First-principles data

mBEEF predicts that an AlPdPtMg(110) slab (space group F$\bar{4}$3m, #216) (slab thickness = 4.4 Å) (remark: doubtful: it includes the strain energy of another functional's geometry) has a surface energy of 1.3 J/m². HSE06 hybrid DFT predicts that a PtLa$_2$Se(11$\bar{2}$0) slab (space group R$\bar{3}$m, #166) (slab thickness = 12.4 Å) (remark: doubtful: it includes the strain energy of another functional's geometry) has a surface energy of 0.9 J/m². DFT-LDA gives the (11-20) surface of Mg2PbF6 (space group P-31m) (10.6 Å film) (remark: doubtful: it includes the strain energy of another functional's geometry) a surface energy of 0.8 J/m². PET-OMat-S (machine-learned potential) predicts that a GaCu$_2$Y$_2$(110) slab (space group Cmmm, #65) (slab thickness = 3.9 Å) has a surface energy of 1.2 J/m². HSE06 hybrid DFT predicts that the (10-10) surface of InGeO3 (space group P-31m) (4.6 Å film) has a surface energy of 1.0 J/m². SevenNet-l3i5 (machine-learned potential) predicts that a ZnMn$_2$V(110) slab (space group P4/mmm, #123) (slab thickness = 6.2 Å) has a surface energy of 2.1 J/m². PET-MAD-S 1.6 (machine-learned potential) predicts that a BiIn$_3$Te(010) slab (space group P2$_1$/m, #11) (slab thickness = 4.7 Å) has a surface energy of 0.2 J/m². HSE06 hybrid DFT gives a Bi$_2$AuCa(100) slab (space group I4/mmm, #139) (slab thickness = 7.0 Å) (remark: doubtful: it includes the strain energy of another functional's geometry) a surface energy of 0.5 J/m². HSE06 hybrid DFT predicts that a Ta$_3$S$_4$(0001) slab (space group P6$_3$/m, #176) (slab thickness = 8.3 Å) (remark: doubtful: it includes the strain energy of another functional's geometry) has a surface energy of 1.2 J/m². PBEsol+D3(BJ) gives a BiPbCsCl$_6$(11$\bar{2}$0) slab (space group P312, #149) (slab thickness = 14.6 Å) (remark: doubtful: it includes the strain energy of another functional's geometry) a surface energy of 0.2 J/m². PBEsol+D3 gives a BiSrLi(100) slab (space group P4/nmm, #129) (slab thickness = 12.0 Å) (remark: doubtful: it includes the strain energy of another functional's geometry) a surface energy of 0.9 J/m². MS0 predicts that the (10-10) surface of MgCuSb (space group P63mc) (7.5 Å film) (remark: doubtful: it includes the strain energy of another functional's geometry) has a surface energy of 1.0 J/m².